- KHS (space group I4mm): HSE06 calculated band gap E_g 3.96 eV
- ZnMg₃S₄ (space group P4/mmm): PBEsol lowest zone-center optical phonon frequency (negative if imaginary) 28.10 cm-1
- Bi₄Sb₂S₃ (space group P3̄m1): optB88-vdW lowest zone-center optical phonon frequency (negative if imaginary) -67.65 cm-1
- SnGaNi (space group F4̄3m): LDA (VWN) average DOS within approximately ±0.2 eV of the Fermi level 0.368 states/eV per atom, mean Fermi velocity ⟨v_F⟩ 8.947 10⁵ m/s
- Cr₂LaSi₂C (space group P4/mmm): HSE06 lowest zone-center optical phonon frequency (negative if imaginary) 169.8 cm-1
- PdS2Cl6 (space group P-1), at 2 GPa: r2SCAN+D3(BJ) (remark: doubtful: it relaxed to a cell whose proportions differ from the given one's by over 8%) lowest zone-center optical phonon frequency (negative if imaginary) 62.08 cm-1
- Sr2MnZnO2S2 (space group Cm): HSE06 calculated band gap E_g 3.19 eV
- Mg5Se4Te (space group R3m): HSE06 volume per atom 27.7 Å³/atom